Calculated properties

According to RPBE on rescaled rev-vdW-DF2 geometries, subsurface O_i in TaSi$_2$(10$\bar{1}$2) (Si termination) (1.0 O/nm², most stable site at depth ≤ 2.15 Å) (remark: the same calculation in rev-vdW-DF2 missed its lab check on pure metals) has a reaction energy for H$_2$O(g) → O(absorbed) + H$_2$(g) (negative if exothermic) of 1.42 eV and an energy relative to adsorbed O of 2.50 eV.